Computed values

RbNaZnO2 (C2/m) by DFT (PBEsol) → G_VRH 27.99 GPa, modulus of elasticity (Hill average) 69.53 GPa, maximum zone-centre phonon frequency ω_max of the modelled cell 510.9 cm⁻¹, ν_H 0.242, longitudinal wave speed c_L in a polycrystal 4.348 km s⁻¹, transverse acoustic velocity v_T in polycrystalline form 2.536 km s⁻¹